Computed values

hydroxylated α-Al2O3(0001), with 15.3 bridging OH per nm², reaction O-H* + Ta(OEt)5 → O-Ta(OEt)4* + EtOH (first ligand exchange), 1.37 nm² cell
functional: r2SCAN+rVV10
length of the new Ta-O bond in the product: 1.88 Å

Ga-Zn-O in the amorphous phase (Ga:Zn at. ratio 2:1), O atom (bonded to 2 Ga and 1 Zn; to 2 Ga and 2 Zn without the defect; 2.99 Å from the defect) at an O vacancy (charge 0; the missing O was bonded to 2 Ga and 1 Zn; nearest metals Ga at 1.4 Å, Ga at 1.6 Å, Zn at 2.4 Å, Ga at 3.1 Å and Ga at 3.3 Å)
functional: r2SCAN
remark: such values missed their lab check; a learned potential made the glass
quadrupole coupling C_Q of ¹⁷O: 5.09 MHz
field-gradient asymmetry η: 0.53

interstitial O atom near the interface of a HfO2 layer on Si(001), 0.6 Å into the Si from interface 1, the upper (001) face of Si against HfO2, bonded to 2 Si at charge 0, bonded to 1 Hf + 1 Si at charge -2
functional: HSE06
remark: one site in one model
net spin moment (charge state 0): 0.00 μB
length of the O atom's shortest bond, to Si (charge state 0): 1.613 Å
intrinsic atomic orbital (IAO) charge of the O atom (charge state 0): -0.90 e

clean β-Si3N4(0001) slab, C atom (in CH3; bonded to 3 H, and to Si of the surface) of reacted SiHMe3 (split into C2H7Si (on N and Si) and CH3 (on Si)), coverage 0.67 × 10¹⁴ cm⁻²
functional: PBEsol ΔSCF on r2SCAN+rVV10 geometries
remark: its lab check passed, but had no case like this; the surface is metastable, as it has a lower form; other products may be lower
core-level C 1s binding energy (from the vacuum level of the adsorbate-free surface, calibrated to one measured line): 289.32 eV

Co(CO)2 adsorbed on the mixed aluminum/cobalt-terminated (110) face of CoAl already covered with 6.6 Al(CH3) species per square nanometer, slab area 0.91 × 10⁻¹⁴ cm² per cell
functional: rev-vdW-DF2
remark: this method missed its lab check on clean surfaces; the layer rearranges into a higher form than its reference, and a lower one may exist; an adsorbed state may be short-lived
formation energy (against Co(s), CH4(g), H2O(g) and H2(g)): 2.53 eV

attack of aqueous F⁻, accompanied by NH4⁺, on SiO2 (modeled by the Si(OSiH3)2(OH)-OH cluster) with rupture of the Si–O bond, 3 extra explicit H2O, [preassociated etchant] = 1 M, associative alternative to the lowest-energy path found
functional: LC-ωPBE-D3(BJ)/SMD//B3LYP-D4
remark: this method missed its lab check
Gibbs energy barrier at 25 °C (largest rise from the reactants or any minimum reached first): 72.9 kJ/mol

monoclinic ZrO2, defect pair of the H interstitial and a Ta atom occupying a Zr lattice site, charge +1, spin 1/2, about C1 symmetry, nucleus: Zr with 7 O at 2.05 to 2.26 Å, 3.54 Å from the atom with the most spin
functional: HSE06
remark: not checked against measurements; this charge is never the stable one
quadrupole coupling eQVzz/h of ⁹¹Zr: -22.0 MHz
field-gradient asymmetry η: 0.28

otherwise saturated H/Si(001)-(2×1) surface, reaction Sb(CH3)3(g) → Sb(CH3)2* + CH3* (dissociative adsorption) at the two atoms of one dimer (bare Si and bare Si), simulation box cross-sectional area: 2.36 nm2
functional: transition-state theory on RPBE//r2SCAN+rVV10
remark: r2SCAN+rVV10 missed its lab check on barriers
log10 of the rate constant of crossing the barrier in s⁻¹ (from the adsorbed state, 800 °C): 6.5
log10 of the rate constant of crossing the barrier in s⁻¹ (from the adsorbed state, 1000 °C): 7.5

Ga-Zn-O in the amorphous phase (Ga:Zn at. ratio 1:5), O atom (bonded to 4 Zn at 1.91 to 2.08 Å), quenched, defect-free, sample ID 6
functional: r2SCAN
remark: such values missed their lab check; a learned potential made the glass; the sign means little, as η is near 1
quadrupole coupling C_Q of ¹⁷O: 2.35 MHz
field-gradient asymmetry η: 0.95

AlH(CH3) adsorbed on Al-terminated NiAl(100)
functional: rev-vdW-DF2
net Bader charge on the adsorbate: -0.46 e
work function change on adsorption (one adsorbate per 1.0 nm²): 0.12 eV
highest harmonic wavenumber of the adsorbate: 3016 cm-1

hexagonal NbSi2 in P6222, Cu diffusing interstitially
functional: RPBE on r2SCAN geometries
remark: not checked against measurements
migration barrier (along [100]): 1.37 eV
migration barrier (in all three dimensions): 1.66 eV
solution energy at the highest saddle (against bulk Cu): 3.60 eV

solid Tl(acac), molecular crystal, space group Iba2, 4 formula units per primitive cell
functional: rev-vdW-DF2
remark: this method missed its lab check on differences between like compounds; the molecule's bonding changes as it leaves the crystal; this functional's sublimation energies depend on the pseudopotentials
static sublimation energy (no vibrations): 102.7 kJ/mol
sublimation enthalpy at 298 K: 97.7 kJ/mol
energy to separate the crystal into unrelaxed molecules: 120.3 kJ/mol
energy change of a free molecule on relaxing from its shape in the crystal: -17.7 kJ/mol

dissociation of adsorbed H2O into adsorbed OH and H on N(CH3)2-precovered Mo(110) (4.5 N(CH3)2 per nm²), slab area 1.12 × 10⁻¹⁴ cm² per cell
functional: r2SCAN+rVV10//rev-vdW-DF2
remark: not checked against measurements
reaction energy (each species adsorbed separately): -1.72 eV

the gas-phase protolysis GeCl4 + HN(CH3)2 → GeCl3N(CH3)2 + HCl
functional: ωB97X-D3(BJ)
Ge-Cl distance (reacting bond in the first reactant): 2.11 Å
Ge-Cl Mayer bond order (reacting bond in the first reactant): 1.12
Hirshfeld charge on the Ge in the first reactant: 0.42 e
H-N distance (reacting bond in the second reactant): 1.01 Å
H-N Mayer bond order (reacting bond in the second reactant): 0.98

WF6 on GaN(0001) carrying F at a 3:4 ratio to the top Ga atoms, intact molecule, surface coverage 0.95 nm^-2
functional: RPBE-D3//r2SCAN+rVV10
remark: not checked against measurements; the slab has an unscreened polarization field; a bond of the surface opens
adsorption energy (negative if bound): -0.37 eV

amorphous InGaZnO4 with 6.9 OH per nm², band of the O-H stretch of hydrogen-bonded OH bonded to Hf and In (one mode per cell) at the reacting site before the step O-HfCl3* + H2O → O-HfCl2(OH)* + HCl (earlier: HfCl4 binds at O-H and loses Cl as HCl), 1.2 nm² cell
functional: r2SCAN+rVV10
remark: one small patch, and a learned potential made the glass; other bonds also changed, which the equation doesn't show
mean length of the stretching bonds: 1.026 Å
Cartesian force constant between the bond's two atoms (along the bond): 23.9 eV/Å²
hydrogen-bond length from H to O: 1.51 Å

a shorted capacitor of wurtzite Ga0.67Sc0.33N (0001) between Ir-ended IrAl(001) electrodes, 8 cation planes thick, ordered alloy with zigzag chains of the rarer cation, CsCl-type IrAl strained to fit the film, abrupt single-domain model, at the interface that the polarization points toward
functional: r2SCAN+rVV10
remark: not checked against measurements
areal density of contacts from the film's Sc to the electrode's Ir: 14.1 per nm²
shortest length of contacts from the film's Sc to the electrode's Ir: 2.64 Å
mean length of contacts from the film's Sc to the electrode's Ir: 3.10 Å
areal density of contacts from the film's Sc to the electrode's Al: 1.2 per nm²
shortest length of contacts from the film's Sc to the electrode's Al: 3.48 Å
mean length of contacts from the film's Sc to the electrode's Al: 3.48 Å

reaction RuF5* → RuF4* + F* on Ru/Si-terminated CsCl-type RuSi(110) precovered with 6.2 Cl per nm², slab area 0.97 × 10⁻¹⁴ cm² per cell
functional: harmonic transition-state theory on RPBE//rev-vdW-DF2
remark: the surface itself rearranges; an adsorbed state may be short-lived; the saddle has no imaginary mode on a rigid slab; the search may have missed a lower arrangement of the layer; may be too fast, as any rise to the separated fragments isn't counted
log10 of the forward rate constant in s⁻¹ (200 °C): 12.4
log10 of the forward rate constant in s⁻¹ (300 °C): 12.5
log10 of the forward rate constant in s⁻¹ (400 °C): 12.5

amorphous indium gallium zinc oxide with an atomic ratio of In:Ga:Zn = 1:1:4, O atom (neighbours Zn at 2.00 Å (which has 4 O), Zn at 2.02 Å (4 O), In at 2.21 Å (5 O), In at 2.34 Å (6 O)), quenched structure 5, no defects, broadening of 1 eV, energy axis shifted so the ZnO peak matches experiment
functional: r2SCAN with half a core hole
remark: not checked against measurements; a learned potential made the glass
peak cross-section of the O K-edge absorption (1st of 2 peaks): 1.16 Mb
peak cross-section of the O K-edge absorption (2nd of 2 peaks): 0.96 Mb

decomposition of CH3C(CH3)CH3* to CH3C(CH2)CH3* + H* over silicon-terminated tetragonal WSi2(112) with preadsorbed nitrogen (7.2 atoms/nm²), slab area 1.24 × 10⁻¹⁴ cm² per cell
functional: harmonic transition-state theory on r2SCAN+rVV10//rev-vdW-DF2
remark: the same calculation in rev-vdW-DF2 missed its lab check on clean surfaces' barriers; the surface itself rearranges
log10 of the forward rate constant in s⁻¹ (200 °C): -5.6
log10 of the forward rate constant in s⁻¹ (300 °C): -2.3
log10 of the forward rate constant in s⁻¹ (400 °C): 0.0
log10 of the backward rate constant in s⁻¹ (300 °C, per site at unit coverages): 0.9

SiH2CH3 on the Si/Ti-terminated (0001) surface of Ti5Si3
functional: rev-vdW-DF2
remark: the program warned about an electronic state
net Bader charge on the adsorbate: -0.67 e
work function change on adsorption (one adsorbate per 1.44 nm²): -0.23 eV
highest harmonic wavenumber of the adsorbate: 3037 cm-1

crystalline InGaZnO4 (R3m) containing 4.9×10²⁰ cm⁻³ of substitutional Hf on 4% of the Zn positions, crystal with separate Ga and Zn layers, neutral dopants in a periodic supercell, undoped r2SCAN lattice parameters, without SOC
functional: LAK on r2SCAN geometries
remark: the same calculation in HSE06 missed its lab check
rise of the absorption edge (undoped host with as many electrons in rigid bands): 1.119 eV
optical effective mass (undoped host with as many electrons in rigid bands): 0.417 m_e
unscreened plasma energy (undoped host with as many electrons in rigid bands): 1.80 eV

α-cristobalite SiO2(101) slab with single (Q3) silanols at a coverage of 4.9 nm⁻², O atom (in C5O5W; bonded to C; 3.6 Å above the adsorbate-free surface's top heavy atom; one of 4 alike) of the adsorbed product of the step W(CO)6 → W(CO)5* + CO, coverage 0.61 × 10¹⁴ cm⁻²
functional: r2SCAN+rVV10
remark: the product may have lower forms
bond length O-C: 1.15 Å

gas-phase dissociation ScCl2(NHtBu)⁺ (rearranged) → ScCl2 + NHtBu⁺ (rearranged)
functional: ωB97M-V//ωB97X-D3(BJ)
remark: not checked against measurements; unsure, as CCSD(T) disagrees
dissociation energy at 0 K: 0.75 eV

Mn on the Si sublattice at the (101) twin in C54 TiSi2, solute loading 2.49 atoms nm⁻², a the shortest axis, c the longest
functional: LDA + Landauer transport
remark: the same calculation in r2SCAN missed its lab check on pure metals' clean boundaries; what a magnetic solute adds depends strongly on the functional; may not be converged
specific resistance added to the clean boundary's: 0.241 fΩ m²
specific resistance: 1.22 fΩ m²
mean electron reflection probability: 43.9 %
Landauer conductance per area: 0.3601 ×10¹⁵ S/m²

Hg-doped GaN (P63mc, 2.78% of Ga sites substituted, 1.2×10²¹ cm⁻³), non-SOC calculation, ordered array of neutral impurities, host at its undoped r2SCAN lattice constants
functional: TASK on r2SCAN geometries
remark: not checked against measurements; its carriers are neither clearly free nor bound; the valence band edge is ill-defined
shift on doping of the lowest level into which the valence band edge splits (minority spin): -0.157 eV
spectral weight of the lowest level into which the valence band edge splits (minority spin): 60 %
shift on doping of the second-lowest level into which the valence band edge splits (minority spin): 0.462 eV
spectral weight of the second-lowest level into which the valence band edge splits (minority spin): 35 %

Mg_6 cluster supported on bare rutile TiO2(110), most stable cluster geometry obtained, surface reaction not included
functional: r2SCAN+rVV10
remark: this method missed its lab check; a larger cell may hold a lower, longer shape; rests on an intact structure that is metastable against reacting with the surface; depends on the slab's thickness
binding energy per atom against isolated adatoms (positive if bound): -0.28 eV
energy to detach one atom as an isolated adatom: -0.60 eV
energy per atom relative to the bulk metal: -0.38 eV
binding energy per atom against free atoms (positive if bound): 2.19 eV
energy to split into adsorbed clusters of 4 and 2 atoms: -1.31 eV
energy to split into adsorbed clusters of 3 and 3 atoms: -1.50 eV

rutile SnO2(110) fluorinated to a coverage of 9.3 F atoms/nm², reaction Sn(HCOO)4* → Sn vacancy + Sn(HCOO)4(g) at a top Sn atom (originally bonded to 5 O and 1 F), periodic surface cell, 1.29 nm² in area
functional: ωB97M-V//r2SCAN+rVV10
remark: not checked against measurements; a state may be metastable; sensitive to the slab's thickness
desorption energy of the etch product: 3.06 eV

gas-phase ion-pair formation e⁻ + CoCp(CO)(NCMe) → CoCp(CO)⁻ + MeCN⁺ + e⁻, NCMe: acetonitrile
functional: ωB97M-V//ωB97X-D3(BJ)
remark: not checked against measurements; the double hybrid and the other functionals disagree; a ground state's spin is unsure; spin-contaminated
thermochemical threshold energy at 0 K: 11.40 eV

rutile GeO2 (P42/mnm) doped with Mo on 4.17% of the Ge sites (1.5×10²¹ cm⁻³), non-SOC calculation, ordered array of neutral impurities, host at its undoped r2SCAN lattice constants
functional: TASK on r2SCAN geometries
remark: not checked against measurements
mean energy of the lowest minority-spin Mo d level in the conduction band (above the valence band edge): 4.30 eV
bottom of the lowest minority-spin Mo d level in the conduction band (above the valence band edge): 4.18 eV
top of the lowest minority-spin Mo d level in the conduction band (above the valence band edge): 4.42 eV
filling of the lowest minority-spin Mo d level in the conduction band: 0.0 %
share on Mo of the lowest minority-spin Mo d level in the conduction band: 81 %

4-layer InSe with AbbA CaaC AccA CaaC stacking, stacking written from the bottom layer up, anion sites capitalized
functional: rev-vdW-DF2
remark: not checked against measurements; sensitive to the choice of valence shells
interlayer binding energy (per interface): 15.62 meV/Å²

clean Pt(111), N atom (in C2H6N; bonded to 2 C, and to 2 Pt of the surface) of the adsorbed product of the step SiMe3* → SiMe2* + Me* (earlier: SiMe3(NMe2) dissociates at its bond to NMe2), coverage 0.94 × 10¹⁴ cm⁻²
functional: RPBE ΔSCF on r2SCAN+rVV10 geometries
remark: not checked against measurements; the program warned about the relaxation's electronic state; the product may have lower forms
core-level N 1s binding-energy shift (relative to N bonded to 2 C and Si in gaseous SiMe3(NMe2), after adding the adsorbate-free surface's work function): 0.41 eV